Simulation summary

| Crystal | Case | measured | Functional | Theoretical band gap [eV] |
|---|---|---|---|---|
| t-hafnium dioxide(100) surface | 7.1 Å film | bulk HfO2 (phase not stated): band gap 5.8 eV | HSE06@PBE | 5.5 |